Simulation summary

compound, symmetry, functional, formation energy [eV per atom]
RaSrO2, P6_3/mmc, r2SCAN, -2.72
BaMg4Si3, P4/mmm, r2SCAN, -0.34